Relaxed structures from a DFT study of an adlayer of NO on Al/Cu-terminated η2-CuAl(001) (axes b < c < a)

They can include metastable forms and reference structures, such as a clean host or a free molecule. Learned potentials proposed many of the starting structures, and made any amorphous part.

A slab (Al60Cu55N12O12), relaxed in rev-vdW-DF2 with the first 80 atoms held:
139
Lattice="11.861 0 0 -5.7262 10.3872 0 0 0 27.5" pbc="T T F"
Al 3.222 1.439 6
Cu 5.719 1.651 6.026
Al -0.295 3.516 6
Cu 2.202 3.728 6.026
Al 8.048 5.594 6
Cu -1.315 5.806 6.026
Al 4.531 7.671 6
Cu 7.028 7.883 6.026
Al 1.013 9.749 6
Cu 3.511 9.961 6.026
Al 8.217 1.863 6.053
Al 4.699 3.94 6.053
Al 1.182 6.018 6.053
Al -2.335 8.095 6.053
Al 6.008 10.173 6.053
Cu 1.074 1.818 7.314
Cu 9.417 3.895 7.314
Cu 5.9 5.973 7.314
Cu 2.382 8.05 7.314
Cu -1.135 10.128 7.314
Cu 10.333 1.429 7.399
Cu 6.815 3.507 7.399
Cu 3.298 5.584 7.399
Cu -0.219 7.662 7.399
Cu -3.737 9.739 7.399
Al 5.745 1.694 8.638
Al 2.228 3.772 8.638
Al -1.29 5.849 8.638
Al 7.054 7.926 8.638
Al 3.536 10.004 8.638
Al 2.954 0.985 8.86
Al -0.563 3.063 8.86
Al 7.78 5.14 8.86
Al 4.263 7.217 8.86
Al 0.745 9.295 8.86
Al 0.163 0.276 9.083
Al 8.507 2.353 9.083
Al 4.989 4.431 9.083
Al 1.472 6.508 9.083
Al -2.046 8.586 9.083
Cu 7.436 0.541 10.321
Cu 3.919 2.618 10.321
Cu 0.401 4.696 10.321
Cu -3.116 6.773 10.321
Cu 5.227 8.851 10.321
Cu 4.834 0.152 10.406
Cu 1.317 2.229 10.406
Cu -2.201 4.307 10.406
Cu 6.143 6.384 10.406
Cu 2.625 8.462 10.406
Al 9.552 0.107 11.668
Cu 0.189 0.319 11.694
Al 2.686 0.531 11.72
Al 6.035 2.185 11.668
Cu 8.532 2.397 11.694
Al -0.832 2.608 11.72
Al 2.517 4.262 11.668
Cu 5.015 4.474 11.694
Al 7.512 4.686 11.72
Al -1 6.34 11.668
Cu 1.497 6.551 11.694
Al 3.995 6.763 11.72
Al -4.518 8.417 11.668
Cu -2.02 8.629 11.694
Al 0.477 8.841 11.72
Cu 7.404 0.486 12.982
Cu 3.886 2.564 12.982
Cu 0.369 4.641 12.982
Cu -3.148 6.718 12.982
Cu 5.195 8.796 12.982
Cu 4.802 0.097 13.067
Cu 1.284 2.175 13.067
Cu -2.233 4.252 13.067
Cu 6.111 6.33 13.067
Cu 2.593 8.407 13.067
Al 0.214 0.362 14.305
Al 8.557 2.44 14.305
Al 5.04 4.517 14.305
Al 1.523 6.595 14.305
Al -1.995 8.672 14.305
Al 2.24 3.801 14.537
Al 5.795 1.688 14.572
Al -1.243 5.791 14.556
Al 7.015 7.915 14.596
Al 3.519 10.007 14.566
Al 2.935 0.957 14.689
Al 7.797 5.175 14.723
Al 4.244 7.179 14.705
Al -0.518 3.088 14.789
Al 0.757 9.329 14.772
Cu -2.885 7.132 15.787
Cu 4.135 2.969 15.871
Cu -0.324 7.483 15.926
Cu 5.36 9.159 15.875
Cu 10.262 1.296 15.971
Cu 6.789 3.415 15.987
Cu 0.664 4.986 16.046
Cu 3.149 5.435 16.036
Cu 7.684 0.922 16.068
Cu -3.961 9.616 16.066
Cu 3.071 1.144 17.12
Cu 7.772 5.649 17.215
Cu 4.281 7.388 17.158
Cu 0.882 9.594 17.343
Al 8.976 2.986 17.561
Cu -0.438 3.516 17.63
N 4.49 2.37 17.703
Al 3.512 9.974 17.723
Al -1.437 5.739 17.822
Al -2.032 8.544 17.826
Al 2.426 3.909 17.945
Al 1.783 6.669 17.92
N -0.055 7.045 17.922
N 2.549 8.364 17.885
N 10.575 0.855 17.989
Al 6.162 1.635 18.028
N 1.265 2.476 18.037
N 7.187 3.199 18.059
N -4.335 9.564 18.131
N -2.891 6.91 18.306
Al 0.503 0.791 18.455
N 5.63 6.906 18.455
O -0.366 8.446 18.496
O -2.874 9.975 18.503
O 4.101 3.49 18.606
O 6.715 4.511 18.584
O 10.088 2.107 18.697
Al 5.015 5.144 18.81
Al 7.11 7.91 19.001
O 2.693 9.203 19.125
N 2.31 5.359 19.316
O 1.187 2.029 19.51
O -3.336 7.156 19.737
O 5.487 7.826 19.69
N 5.96 0.994 19.815
O 3.588 5.615 19.827
N 1.26 5.113 20.364
O 5.946 0.231 20.699
O 1.681 5.116 21.47

A slab (Al60Cu55N12O12), relaxed in rev-vdW-DF2 with the first 80 atoms held:
139
Lattice="11.861 0 0 -5.7262 10.3872 0 0 0 27.5" pbc="T T F"
Al 3.222 1.439 6
Cu 5.719 1.651 6.026
Al -0.295 3.516 6
Cu 2.202 3.728 6.026
Al 8.048 5.594 6
Cu -1.315 5.806 6.026
Al 4.531 7.671 6
Cu 7.028 7.883 6.026
Al 1.013 9.749 6
Cu 3.511 9.961 6.026
Al 8.217 1.863 6.053
Al 4.699 3.94 6.053
Al 1.182 6.018 6.053
Al -2.335 8.095 6.053
Al 6.008 10.173 6.053
Cu 1.074 1.818 7.314
Cu 9.417 3.895 7.314
Cu 5.9 5.973 7.314
Cu 2.382 8.05 7.314
Cu -1.135 10.128 7.314
Cu 10.333 1.429 7.399
Cu 6.815 3.507 7.399
Cu 3.298 5.584 7.399
Cu -0.219 7.662 7.399
Cu -3.737 9.739 7.399
Al 5.745 1.694 8.638
Al 2.228 3.772 8.638
Al -1.29 5.849 8.638
Al 7.054 7.926 8.638
Al 3.536 10.004 8.638
Al 2.954 0.985 8.86
Al -0.563 3.063 8.86
Al 7.78 5.14 8.86
Al 4.263 7.217 8.86
Al 0.745 9.295 8.86
Al 0.163 0.276 9.083
Al 8.507 2.353 9.083
Al 4.989 4.431 9.083
Al 1.472 6.508 9.083
Al -2.046 8.586 9.083
Cu 7.436 0.541 10.321
Cu 3.919 2.618 10.321
Cu 0.401 4.696 10.321
Cu -3.116 6.773 10.321
Cu 5.227 8.851 10.321
Cu 4.834 0.152 10.406
Cu 1.317 2.229 10.406
Cu -2.201 4.307 10.406
Cu 6.143 6.384 10.406
Cu 2.625 8.462 10.406
Al 9.552 0.107 11.668
Cu 0.189 0.319 11.694
Al 2.686 0.531 11.72
Al 6.035 2.185 11.668
Cu 8.532 2.397 11.694
Al -0.832 2.608 11.72
Al 2.517 4.262 11.668
Cu 5.015 4.474 11.694
Al 7.512 4.686 11.72
Al -1 6.34 11.668
Cu 1.497 6.551 11.694
Al 3.995 6.763 11.72
Al -4.518 8.417 11.668
Cu -2.02 8.629 11.694
Al 0.477 8.841 11.72
Cu 7.404 0.486 12.982
Cu 3.886 2.564 12.982
Cu 0.369 4.641 12.982
Cu -3.148 6.718 12.982
Cu 5.195 8.796 12.982
Cu 4.802 0.097 13.067
Cu 1.284 2.175 13.067
Cu -2.233 4.252 13.067
Cu 6.111 6.33 13.067
Cu 2.593 8.407 13.067
Al 0.214 0.362 14.305
Al 8.557 2.44 14.305
Al 5.04 4.517 14.305
Al 1.523 6.595 14.305
Al -1.995 8.672 14.305
Al 5.873 1.769 14.512
Al 2.257 3.872 14.488
Al 7.006 7.974 14.545
Al -0.696 3.046 14.636
Al 7.739 5.126 14.623
Al -1.144 5.747 14.647
Al 3.3 1.09 14.881
Al 4.255 7.472 14.867
Al 2.773 9.868 15.236
Cu -2.968 7.004 15.755
Cu -3.771 9.711 15.751
Cu 1.099 1.885 15.866
Cu 3.435 5.427 15.907
Cu -0.335 7.644 15.918
Cu 10.312 1.176 16.016
Cu 7.636 1.624 16.329
Cu 6.509 3.884 16.255
Cu 5.65 9.153 16.325
Cu 0.423 4.325 16.435
Cu 4.833 1.98 16.64
Cu 2.022 7.631 16.657
N 1.893 9.926 16.95
Cu 2.775 3.25 16.956
N 4.517 4.072 16.969
N 0.611 6.212 17.393
Cu 4.356 7.231 17.401
Al 0.105 10.121 17.415
N 7.681 3.135 17.648
Al -1.2 5.806 17.592
N 1.05 2.712 17.675
N -2.786 6.658 17.651
O -0.938 8.786 17.698
O -3.667 9.645 17.677
Cu 7.255 6.13 17.772
N 10.247 1.053 18.053
N -5.149 9.534 18.077
O 5.431 1.103 18.38
Al -2.529 8.382 18.375
Al 0.243 1.022 18.454
Al 3.021 10.326 18.487
Al 9.174 2.514 18.561
N 5.533 6.29 18.629
N 2.794 7.537 18.566
Al 4.645 4.581 18.813
Al 1.731 5.967 18.845
Al 6.556 2.321 19.01
N -0.987 4.743 19.242
O 2.792 4.548 19.268
O 2.993 8.685 19.307
O 8.045 1.329 19.488
Al 1.681 2.991 19.476
Al 6.906 8.259 19.471
O -1.695 3.685 19.585
O 5.561 3.498 19.777
N 0.157 4.906 19.825
O 5.624 7.107 19.843
O 1.202 1.384 19.897
O -3.315 8.252 19.929
O 0.548 3.941 20.633
